Simulation summary

formula	space group	functional	average plasma frequency ω_p [eV]
orthorhombic MoPRu	-	r²SCAN, from the Fermi surface	2.16
orthorhombic NiSiTi	-	r²SCAN, from the Fermi surface	1.02
CdCs3In8	I-4m2, tetragonal	r²SCAN+rVV10, from the Fermi surface	2.15
Ta2V3Ga	P63/mmc	r²SCAN, from the Fermi surface	3.46
GeSbV	P4/nmm, tetragonal	r²SCAN, from the Fermi surface	1.71
Ca3Hg4Po	R-3m, rhombohedral	r²SCAN, from the Fermi surface	3.12
CaPdZn	Pnma, orthorhombic	r²SCAN, from the Fermi surface	4.82
Cd5Hg6Sr3Te2	R-3m, rhombohedral	r²SCAN+rVV10, from the Fermi surface	4.33